Simulation summary

| compound | symmetry | case | theory | remark | result |
|---|---|---|---|---|---|
| Sr2BiSbO2Te3 | Cm, monoclinic | - | r2SCAN | - | mean atomic volume 28.2 Å^3/atom |
| Mg3La4Ge | P4/mmm, tetragonal | (110) biaxial strain, ε = +1.5% | r2SCAN | - | cell parameter a 4.006 Å; unit-cell parameter c 15.35 Å; mass density 4.729 g/cm^3; mean distance to the closest neighbouring atom 3.308 Å; shortest Mg–neighbor distance in the first coordination shell 3.416 Å; longest center-to-vertex distance in the Mg coordination polyhedron 4.006 Å |
| CdPtSn | F-43m, cubic | - | MACE-MPA-0 (machine-learned potential) | - | ΔHf -0.40 eV/atom |
| Fe2Co3Pd4 | C2/m, monoclinic | - | HSE06 | doubtful: it includes the strain energy of another functional's geometry | ΔHf -0.27 eV/atom |
| Zr2Pt3S5Se5 | P3m1, trigonal | - | rev-vdW-DF2 | - | ΔHf -0.88 eV/atom |
| CdScPdNi | P42/mmc | - | PBEsol | - | computed bandgap energy 0.00 eV |
| Ni6AlTe2 | I4mm, tetragonal | under uniaxial strain of +3% in the [001] direction | r2SCAN | - | mean atomic volume 14.4 Å^3/atom |
| AuNi2IO6 | R3, rhombohedral | - | PBEsol | - | lowest optical phonon frequency at Γ (imaginary shown as negative) -36.79 cm⁻¹ |
| CrCo2 | Cmcm, orthorhombic | - | PBEsol | without LO-TO splitting | highest Γ-point phonon frequency 318 cm⁻¹ |
| GaB4P5 | R3m, rhombohedral | (0001) biaxial strain, ε = -0.5% | PBEsol | - | mean atomic volume 12.9 Å^3/atom |
| In3Ga5Sb5As3 | Pmm2, orthorhombic | - | PBEsol | - | ΔHf -0.13 eV/atom |
| CoNi4Cu3 | P2/m | +1% biaxial strain in the (001) plane | PBEsol | - | magnetic moment per atom 0.42 μ_B/atom |
| wolframite-type nickel tungstate | - | external pressure of 2 GPa | HSE06 | - | magnetic moment per atom 0.33 μ_B/atom |
| T′-La2CuO4 | I4/mmm | - | SevenNet-l3i5 (machine-learned potential) | - | ΔHf -2.65 eV/atom |
| LiCuVF6 | P312, trigonal | - | CHGNet 0.3.0 (machine-learned potential) | - | polycrystalline shear modulus in the Voigt-Reuss-Hill approximation 19.40 GPa; polycrystalline Young's modulus (Hill) 53.61 GPa; elastic modulus C11 93.05 GPa; elastic modulus C12 68.51 GPa; elastic modulus C13 63.44 GPa; elastic modulus C33 103.2 GPa |
| Ni2SiO4 (nickel orthosilicate) | Fd-3m, cubic | external pressure of 20 GPa | r2SCAN | - | electron band mass 1.43 m_e |